{"formula": "Zn7S5Te2", "sg": "P1", "case": "As dopant on a S site (As_S) (site 3 of 5), 1/10 substitution", "xc": "r²SCAN", "a-axis lattice constant [Å]": 3.883, "lattice parameter b [Å]": 8.966, "unit-cell edge length c [Å]": 9.813, "mean distance between the dopant and its 4 nearest neighbours [Å]": 2.367, "volume change per atom [%]": 0.712}
{"formula": "SrInP", "sg": "P3m1", "case": "Tl substituting for In, 1 in 9", "xc": "r²SCAN", "a-axis lattice constant [Å]": 4.197, "unit-cell edge length c [Å]": 5.656, "mean distance between the dopant and its 3 nearest neighbours [Å]": 2.815, "volume change per atom [%]": 0.295}
{"formula": "PbSnSSe", "sg": "Cm", "xc": "r²SCAN", "a-axis lattice constant [Å]": 7.305, "lattice parameter b [Å]": 12.70, "unit-cell edge length c [Å]": 7.654}
{"formula": "Ca2CdO3", "case": "(001)-cut slab, approx. thickness: 10 Å, orientation: {110} (parent cubic basis)", "xc": "GGA-PBEsol", "a-axis lattice constant [Å]": 3.363, "lattice parameter b [Å]": 4.745, "⟨dNN⟩ [Å]": 2.274, "vertical distance between the top and bottom atoms [Å]": 8.205}
{"formula": "Ti3Ru", "sg": "Fm-3m", "case": "Ta dopant on a Ti site (Ta_Ti) (next to 4 Ru and 4 Ti), 1/24 substitution", "xc": "r²SCAN", "a-axis lattice constant [Å]": 6.322, "mean distance between the dopant and its 8 nearest neighbours [Å]": 2.739, "volume change per atom [%]": 0.391}
{"formula": "trititanium aluminide", "sg": "Pm-3n", "case": "Ga dopant on an Al site (Ga_Al), 1/8 substitution", "xc": "r²SCAN", "a-axis lattice constant [Å]": 5.103, "mean distance between the dopant and its 12 nearest neighbours [Å]": 2.842, "volume change per atom [%]": -0.408}
{"formula": "HfTaNb2S8", "case": "Te dopant on a S site (Te_S) (next to 2 Nb and 1 Ta) in a sheet, 1/24 substitution", "xc": "r²SCAN", "a-axis lattice constant [Å]": 3.462, "lattice parameter b [Å]": 11.99, "vertical distance between the top and bottom atoms [Å]": 3.629, "mean distance between the dopant and its 3 nearest neighbours [Å]": 2.801, "areal strain based on area per atom [%]": 0.607}
{"formula": "LaYBiTe", "sg": "R3m", "xc": "r²SCAN", "a-axis lattice constant [Å]": 4.538, "unit-cell edge length c [Å]": 22.18, "calculated density [g/cc]": 7.105, "⟨dNN⟩ [Å]": 3.170, "min. internuclear distance [Å]": 3.136}
{"formula": "Ga3BP4", "sg": "P-4m2", "case": "Sn dopant on a Ga site (Sn_Ga) (site 2 of 2), 1/12 substitution", "xc": "r²SCAN", "a-axis lattice constant [Å]": 3.712, "unit-cell edge length c [Å]": 10.58, "mean distance between the dopant and its 4 nearest neighbours [Å]": 2.470, "volume change per atom [%]": 1.625}
{"formula": "ordered Sc0.75In0.25N", "sg": "Pmmn", "case": "Mn dopant on a Sc site (Mn_Sc) (site 2 of 3), 1/12 substitution", "xc": "r²SCAN", "a-axis lattice constant [Å]": 3.194, "lattice parameter b [Å]": 4.563, "unit-cell edge length c [Å]": 12.72, "mean distance between the dopant and its 6 nearest neighbours [Å]": 2.223, "volume change per atom [%]": -0.865}
{"formula": "Ir3Rh5Co8", "sg": "P3m1", "xc": "GGA-PBEsol", "a-axis lattice constant [Å]": 2.623, "unit-cell edge length c [Å]": 33.14}
{"formula": "TaW3", "case": "(010)-cut slab, approx. thickness: 9 Å, orientation: {110} (parent cubic basis)", "xc": "GGA-PBEsol", "a-axis lattice constant [Å]": 3.179, "lattice parameter b [Å]": 9.002, "⟨dNN⟩ [Å]": 2.693, "vertical distance between the top and bottom atoms [Å]": 6.767}